Computed values

Nb (Im-3m), free-standing 0.99 nm diameter [111] nanowire, 12 atoms per repeat | PBEsol on rescaled r2SCAN geometries (remark: this method missed its lab check on elements' work functions; the relaxation wasn't fully converged) | work function 4.17 eV
Al₃Sc (#221), unsupported Ø 1.73 nm nanowire with [100] axial orientation, made, 56 atoms per unit cell, composition Al₄₂Sc₁₄ | RPBE on rescaled r2SCAN geometries (remark: this method missed its lab check on elements' work functions) | work function 3.66 eV
Ru(101̄5) carrying a 1,3-cyclohexadiene adlayer, 1.35 nm² cell, chd: 1,3-cyclohexadiene | rev-vdW-DF2 (remark: a forced packing, past saturation) | work function at a coverage of 3.7 per nm² 3.40 eV | average Bader charge per adsorbate at a coverage of 3.7 nm⁻² -0.46 e
(CH₃)₃CN/Mo₅Si₃(110) adlayer system with Si termination, lateral cell area: 1.68 nm² | rev-vdW-DF2 (remark: the surface itself rearranges; a forced packing, past saturation) | work function at a coverage of 4.8 per nm² 3.67 eV | average Bader charge per adsorbate at a coverage of 4.8 nm⁻² -1.19 e
Fe(100) substrate with a pseudomorphic Co coating, 1 ML | r2SCAN+rVV10 | work function Φ 4.08 eV | shortest interfacial bond length to substrate Fe 2.37 Å | atoms-in-molecules (AIM) charge per atom of the first layer -0.13 e | layer-resolved Hirshfeld spin moment per atom of the top layer, absolute value 2.01 Bohr magnetons | d-band center (εd) of the topmost layer relative to EF -1.51 eV
CuAl₂ (#140), unsupported Ø 0.95 nm nanowire with [110] axial orientation, made, 42 atoms per unit cell, composition Al₂₈Cu₁₄ | DFT (r2SCAN) (remark: this method missed its lab check on elements' work functions) | work function 4.24 eV
CH₃C adlayer on the Si-terminated HfSi(210) surface (b < c < a), lateral cell area: 1.07 nm² | rev-vdW-DF2 | work function at a coverage of 5.6 per nm² 3.56 eV | average Bader charge per adsorbate at a coverage of 5.6 nm⁻² -1.51 e | work function at a coverage of 6.5 per nm² 3.71 eV | average Bader charge per adsorbate at a coverage of 6.5 nm⁻² -1.48 e | work function at a coverage of 7.5 per nm² 3.57 eV | average Bader charge per adsorbate at a coverage of 7.5 nm⁻² -1.48 e
pseudomorphic Ru overlayer on fcc Co(100), 3 ML | r2SCAN+rVV10 | work function Φ 5.10 eV | shortest interfacial bond length to substrate Co 2.62 Å | atoms-in-molecules (AIM) charge per atom of the first layer -0.08 e | layer-resolved Hirshfeld spin moment per atom of the top layer, absolute value 0.14 Bohr magnetons | d-band center (εd) of the topmost layer relative to EF -1.77 eV
initially bare W(110), after adsorbing 14.2 Cl per nm², 0.85 nm² cell | rev-vdW-DF2//r2SCAN+rVV10 (remark: a rebuilt layer, which a real surface needn't reach; r2SCAN+rVV10 missed its lab check on level shifts) | work function Φ 5.61 eV | ΔWF vs. unmodified surface 0.61 eV
Al(110) + 8.9 S/nm² (adsorbed on the bare surface), A = 0.90 nm² per surface cell | r2SCAN+rVV10 (remark: a rebuilt layer, which a real surface needn't reach; this method missed its lab check on level shifts) | work function Φ 4.32 eV | ΔWF vs. unmodified surface 0.14 eV
Cu(110) + 2.8 O/nm² (adsorbed on the bare surface), A = 0.72 nm² per surface cell | r2SCAN+rVV10 (remark: a rebuilt layer, which a real surface needn't reach; this method missed its lab check on level shifts) | work function Φ 4.54 eV | ΔWF vs. unmodified surface 0.00 eV
Rh adatoms on a Rh(211) slab, lateral cell area: 1.07 nm² | rev-vdW-DF2 (remark: at best metastable in rev-vdW-DF2; a forced packing, past saturation) | work function at a coverage of 17.8 per nm² 5.21 eV | average Bader charge per adsorbate at a coverage of 17.8 nm⁻² -0.03 e
TiSi₂ (#70), unsupported Ø 1.32 nm nanowire with [010] axial orientation, made, a < b < c setting, 81 atoms per wire unit cell, composition Ti₂₇Si₅₄ | DFT (r2SCAN) (remark: this method missed its lab check on elements' work functions; partly reconstructed from the ideal cut) | work function 4.06 eV
I adlayer on the Ni(111) surface, lateral cell area: 0.85 nm² | rev-vdW-DF2 | work function at a coverage of 4.7 per nm² 4.55 eV | average Bader charge per adsorbate at a coverage of 4.7 nm⁻² -0.18 e | work function at a coverage of 5.9 per nm² 4.63 eV | average Bader charge per adsorbate at a coverage of 5.9 nm⁻² -0.18 e | work function at a coverage of 7.1 per nm² 4.64 eV | average Bader charge per adsorbate at a coverage of 7.1 nm⁻² -0.17 e
Al(100) substrate with a pseudomorphic Ti coating, 1 ML | r2SCAN+rVV10 | work function Φ 4.30 eV | shortest interfacial bond length to substrate Al 2.76 Å | layer-resolved Hirshfeld spin moment per atom of the top layer, absolute value 1.02 Bohr magnetons | d-band center (εd) of the topmost layer relative to EF 1.15 eV
pseudomorphic Mo overlayer on bare θ-TaN(0001)-Ta, 2 ML | r2SCAN+rVV10 (remark: the slab's magnetism may be an artefact) | work function Φ 4.40 eV | shortest interfacial bond length to substrate Ta 2.76 Å | atoms-in-molecules (AIM) charge per atom of the first layer -0.08 e | layer-resolved Hirshfeld spin moment per atom of the top layer, absolute value 0.00 Bohr magnetons | d-band center (εd) of the topmost layer relative to EF -0.19 eV